{"compound": "Cu7Al", "space_group": "Fm-3m", "system": "neutral Cu vacancy (next to 2 Al and 10 Cu), 32-atom cell, Cu-rich", "method": "r²SCAN", "E_f [eV]": 1.17}
{"compound": "Hf2PdP2", "space_group": "P63/mmc, no. 194", "system": "(11-20) face, 7.8 Å slab", "method": "MACE-MPA-0 (machine-learned potential)", "surface energy γ [J/m^2]": 1.30}